DFT results

| formula | system | functional | remark | shortest nonbonded distance from adsorbate Cl to surface Se [Å] | largest change in Mo-Cl bond length on adsorption [Å] |
|---|---|---|---|---|---|
| MoCl₅ on a free-standing WSe₂ monolayer | molecular adsorbate, areal density 0.66 nm⁻² | r2SCAN+rVV10 | the gap nearly closes, so it's sensitive to the cell and method | 3.58 | 0.034 |